Calculated properties

[r²SCAN] ScMoGe [P-62m, #189]: incompressibility = 142 GPa
[r²SCAN] Pd7Te [Fm-3m]: incompressibility = 168 GPa
[r²SCAN+rVV10] cubic sodium selenoantimonate: incompressibility = 24 GPa
[r²SCAN] MgAuF5 [P-1, #2]: incompressibility = 38 GPa
[r²SCAN] Ti3SnN [Pm-3m]: incompressibility = 151 GPa
[r²SCAN] Ba3TiNb4O15 [Pc]: incompressibility = 125 GPa
[r²SCAN] BaBi2O4 [C2/m]: incompressibility = 19 GPa
[r²SCAN] Hf3BN2 [Cmcm, #63]: incompressibility = 250 GPa
[r²SCAN] ZnNi4O5 [C2/m, #12]: incompressibility = 212 GPa
[r²SCAN] CaGa9ZrO15(BO3) [P6_3/m, #176]: incompressibility = 202 GPa
[r²SCAN] yttrium disulfide [C2/m, #12]: incompressibility = 76 GPa
[r²SCAN] La2Zn2O5 [Pnma]: incompressibility = 124 GPa
[r²SCAN+rVV10] Ba2SrIr [Immm, #71]: incompressibility = 15 GPa
[r²SCAN] HfIrSn [P-62m, #189]: incompressibility = 180 GPa
[r²SCAN] SnTaS2 [P6_3/mmc, #194]: incompressibility = 80 GPa
[r²SCAN] Sc4S3 [Pm-3m, #221]: incompressibility = 97 GPa